Simulation summary

β-Si3N4, aluminum interstitial, in the q = +3 charge state
functional: DFT-HSE06
distance from Al to N (the 6 nearest N): 2.26 Å
stretching force constant between Al and N (the 6 nearest N): -1.9 eV/Å²